Computed values

Within DFT-r2SCAN, an O atom (bonded to 3 Ga; 2.45 Å from the defect) at an O vacancy with one H 2.1 Å away (charge -1; as H on metal; the missing O was bonded to 1 In and 2 Ga; the metals nearest to the vacant site are Ga at 1.4 Å, In at 1.7 Å, Ga at 2.5 Å, Ga at 3.4 Å and Ga at 3.4 Å) in amorphous In-Ga mixed oxide with a molar In-to-Ga ratio of 1:1 (remark: such values missed their lab check; a learned potential made the glass; the structure isn't a minimum in HSE06; metals trap two of the electrons, and in HSE06 such forms are almost never as stable as charge +1) is found to have a C_Q (e²qQ/h) of ¹⁷O of 5.24 MHz and an electric-field-gradient (EFG) asymmetry η of 0.47. Within DFT-r2SCAN, an O atom (bonded to 4 Zn; 3.19 Å from the defect) at interstitial H (charge -1; as a hydroxyl; nearest metals Zn at 2.4 Å, Zn at 2.4 Å, Zn at 2.6 Å, Zn at 2.8 Å and In at 2.9 Å) in amorphous In-Zn oxide (In:Zn = 1:5) (remark: such values missed their lab check; a learned potential made the glass; it may ionize in a larger cell; metals trap two of the electrons, and in HSE06 such forms are almost never as stable as charge +1) is found to have a C_Q (e²qQ/h) of ¹⁷O of -1.76 MHz and an electric-field-gradient (EFG) asymmetry η of 0.65.